First-principles data

We ran ωB97M-V//ωB97X-D3(BJ) on gaseous Pt(CO)2(py) (name: dicarbonyl(pyridine)platinum) and found that its C 2p AO contribution to the excess-electron MO (fragmented anion) is 64 %, its O 2p AO contribution to the excess-electron MO (fragmented anion) is 23 %, its excess-electron orbital weight outside the occupied shells of the isolated atoms (dissociated anion) is 12 % and its root-mean-square radius of the orbital occupied by the excess electron in the dissociated anion is 2.4 Å.